Simulation summary

| crystal | space group | case | functional | remark | magnetic moment per atom [Bohr magnetons per atom] |
|---|---|---|---|---|---|
| ZrTiSn(100) slab | I4/mmm, #139 | 7.9 Å thick | GAM | doubtful | 0.35 |
| GdHg | Pm-3m, #221 | - | PBEsol | - | 3.74 |
| YVO3(100) slab | Pnma, #62 | 11.2 Å thick | r2SCAN | - | 0.40 |
| brucite-type H2CoO2 | - | free-standing 2D crystal, 1L | HSE06 | - | 0.60 |
| Cr5Rh(110) slab | P4/mmm, #123 | 8.0 Å thick | PBEsol | doubtful | 0.35 |
| V6AlSn | Pm-3 | - | HSE06 | - | 0.34 |
| MnAuAg | I4mm, #107 | - | HSE06 | - | 1.43 |
| HfZrCoSi2(100) slab | I-4m2, #119 | 3.8 Å thick | MS0 | - | 0.20 |
| U2Fe2Sn(100) slab | P4/mbm, #127 | 7.2 Å thick | PBEsol+SOC | doubtful | 0.21 |
| V4SiSe8 | F-43m, #216 | - | PBEsol | - | 0.31 |
| ordered MnCoSi0.5Ge0.5(11-20) slab | P-6m2, #187 | 4.0 Å thick | PBEsol | - | 1.19 |
| HfFeNiSi2(100) slab | I-4m2, #119 | 7.4 Å thick | r2SCAN | - | 0.49 |
| Mg2TiAu3(101) slab | P4/mmm, #123 | 6.0 Å thick | HSE06 | - | 0.26 |
| TiAu5Zn4 | P4/mmm | - | r2SCAN | doubtful: two programs disagree under PBEsol | 0.10 |
| Co4Ga3Ge(110) slab | P4/mmm, #123 | 8.0 Å thick | HSE12 | - | 0.78 |
| CoPt8 | I4/mmm, #139 | - | HSE06 | - | 0.57 |